First-principles data

| compound | space group | measured | theory | length of lattice vector a [Å] | length of lattice vector c [Å] |
|---|---|---|---|---|---|
| Pd3P2S8 | P-3m1, #164 | a = 6.836, c = 7.239 Å (trigonal, single crystal) | AM05 | 7.132 | 7.535 |